RuCp2 adsorbed on Si0.5Ge0.5(100)-(2×1), with one Cl on each dimer atom, intact molecule, surface coverage 0.82 nm^-2; r2SCAN+rVV10 (remark: the gap nearly closes, so it's sensitive to the cell and method; one random arrangement of the alloy); shortest nonbonded distance from adsorbate Ru to surface Cl: 3.83 Å; largest change in Ru-C bond length on adsorption: 0.011 Å